scalar-relativistic r2SCAN run on two-atom system of uncharged Ar and Ge in free space, lowest electronic state obtained, classical binary collision, repulsive part of the potential only, germanium on argon at rest, incident energy in the lab frame (remark: not checked against measurements) finished: nuclear stopping cross section (at 282 eV) = 482 eV Å², nuclear stopping cross section (at 845 eV) = 822 eV Å², nuclear stopping cross section (at 2818 eV) = 1360 eV Å², nuclear stopping cross section (at 8454 eV) = 1990 eV Å²
HSE06 ΔSCF run on SiO₂/Si(001) stack (structure 3), O atom (bonded to 2 Si at 1.61 Å with an angle of 144°; 5.7 Å into the amorphous SiO2 from the interface) in a stack (remark: atoms' shifts narrowly missed their lab check; one small model of the interface) finished: core-level O 1s binding-energy shift (relative to the mean line inside the amorphous SiO2) = -0.01 eV